First-principles data

Within PBE+D3(BJ), BiSSb3Se3Te2 (space group Cm) (remark: doubtful: the cell and its end members may not have kept one structure) is found to have an alloy formation enthalpy from the Cm parent compounds BiSb3STe5 and BiSb3SSe5 of 20.34 meV/atom.
Within MACE-MPA-0 (machine-learned potential), BiSSb3Se2Te3 (space group Cm) (remark: doubtful: it includes the strain energy of another functional's geometry) is found to have an alloy formation enthalpy from the Cm parent compounds BiSb3STe5 and BiSb3SSe5 of 17.95 meV/atom.